DFT results

At the DD-RSH-CAM with spin-orbit coupling level, ZnAlSbTe [R3m] shows a calculated smallest vertical gap relative to the band gap E_g, both from DD-RSH-CAM of 0.05 eV.